{"compound": "Sn2SbSe4", "space_group": "Fdd2", "method": "r²SCAN+rVV10", "density [g/cm^3]": 5.70}
{"compound": "Ca4PdGa", "space_group": "C2/c", "method": "r2SCAN", "remark": "elastically unstable", "density [g/cm^3]": 3.11}
{"compound": "Sc4GaO", "space_group": "#63", "method": "r2SCAN", "density [g/cm^3]": 4.16}
{"compound": "BaNb4O11", "space_group": "#182", "method": "r2SCAN", "density [g/cm^3]": 5.25}
{"compound": "La5In3Br", "space_group": "P63/mcm", "method": "r2SCAN", "density [g/cm^3]": 6.38}
{"compound": "FeInF3", "space_group": "#140", "method": "r²SCAN+U", "density [g/cm^3]": 5.16}
{"compound": "ZrTi4N2", "space_group": "#166", "method": "r2SCAN", "density [g/cm^3]": 5.29}
{"compound": "LaMgCuAg", "space_group": "#216", "method": "r2SCAN", "density [g/cm^3]": 6.29}
{"compound": "SrZnSb2", "space_group": "#129", "method": "r²SCAN+rVV10", "density [g/cm^3]": 6.00}
{"compound": "CaCr(PO4)2", "space_group": "#147", "method": "r²SCAN+U", "remark": "elastically unstable", "density [g/cm^3]": 3.45}
{"compound": "CuSnSbSe3", "space_group": "#11", "method": "r²SCAN+rVV10", "density [g/cm^3]": 6.12}
{"compound": "Ge5SbTe7", "space_group": "#8", "method": "r²SCAN+rVV10", "density [g/cm^3]": 6.27}
{"compound": "Ba2LaTaO6", "space_group": "#148", "method": "r2SCAN", "density [g/cm^3]": 7.08}
{"compound": "Sr5ZrTi4O15", "space_group": "#123", "method": "r2SCAN", "density [g/cm^3]": 5.13}
{"compound": "CrIrGa2", "space_group": "#225", "method": "r2SCAN", "remark": "elastically unstable", "density [g/cm^3]": 11.3}
{"compound": "ScZrTi2Bi2", "space_group": "#107", "method": "r2SCAN", "density [g/cm^3]": 8.13}
{"compound": "barium hypophosphite", "space_group": "#68", "method": "r²SCAN+rVV10", "remark": "elastically unstable", "density [g/cm^3]": 3.07, "observed": "Ba(H2PO2)2 (phase not stated): density 2.9 g/cm³ (powder)"}
{"compound": "CaSO4·2H2O", "space_group": "#15", "method": "r²SCAN+rVV10", "density [g/cm^3]": 2.39, "observed": "density 2.3 g/cm³ (selenite (gypsum), 290 K)"}
{"compound": "Rb2PuO2Cl4", "space_group": "#12", "method": "r²SCAN+rVV10", "density [g/cm^3]": 4.24}
{"compound": "Zr2Co3Si4", "space_group": "#64", "method": "r2SCAN", "density [g/cm^3]": 6.55}
{"compound": "Ca2SnGeN4", "space_group": "#31", "method": "r2SCAN", "remark": "elastically unstable", "density [g/cm^3]": 4.48}
{"compound": "Zr2Ni2Rh", "space_group": "#127", "method": "r2SCAN", "remark": "elastically unstable", "density [g/cm^3]": 8.60}
{"compound": "Y5Ir4Au", "space_group": "#123", "method": "r2SCAN", "density [g/cm^3]": 11.4}
{"compound": "Y3MoO7", "space_group": "#20", "method": "r²SCAN+U", "density [g/cm^3]": 5.48}
{"compound": "PbTiO4", "space_group": "#109", "method": "r2SCAN", "density [g/cm^3]": 7.27}
{"compound": "Bi3Se4", "space_group": "#166", "method": "r²SCAN+rVV10", "remark": "elastically unstable", "density [g/cm^3]": 7.69}
{"compound": "trirutile-type lithium hexafluoromolybdate(IV)", "method": "r²SCAN+U", "density [g/cm^3]": 3.74}
{"compound": "Ba3Pd2Au2Ge4", "space_group": "#71", "method": "r2SCAN", "density [g/cm^3]": 7.96}
{"compound": "V4MoMn", "space_group": "P4/mmm", "method": "r2SCAN", "density [g/cm^3]": 7.32}
{"compound": "La2Pd4ZnSn3", "space_group": "#115", "method": "r2SCAN", "density [g/cm^3]": 8.48}
{"compound": "Li3Ta12O31", "space_group": "#6", "method": "r2SCAN", "density [g/cm^3]": 7.58}
{"compound": "Mg4PdPt2Au", "space_group": "#166", "method": "r2SCAN", "density [g/cm^3]": 10.2}